r²SCAN+U predicts that a randomly mixed alloy of Co0.75Mg0.25CrO4 [Cmcm] has an average sphere-integrated spin moment magnitude per Co atom of 2.58 μ_B.

r²SCAN with HSE06 band edges predicts that a vacant H site in Ca7Ge3H3Li [Pnma] (Wyckoff 4c, x = 0.25, y = 0.25, z = 0.04) has a no-phonon line energy for electron trapping by the defect in charge state +1 of 0.78 eV, a relaxation energy E_rel (electron capture, initial charge +1) of 0.26 eV, a mean phonon energy ħω for electron capture at q = +1 of 36 meV, a lower limit on the Huang–Rhys factor for electron capture by a center of charge +1 of 7.3, a classical barrier for electron capture by multiphonon emission at a center of charge +1 of 0.26 eV and a vertical emission energy for radiative electron capture by the +1 state of 0.52 eV.